First-principles data

Q: What does DFT (PBEsol) give for Nb3CN2 (C2/m) (-1.5% biaxial strain in the (001) plane)?
A: The maximum first-shell bond length around carbon is 2.188 Å and the strain perpendicular to the (001) plane is 1.269 %.